MoRuNi [No. 11], (010)-oriented surface, film 10.6 angstroms in thickness; PET-OMat-S (machine-learned potential); γ_surf: 2.4 J/m^2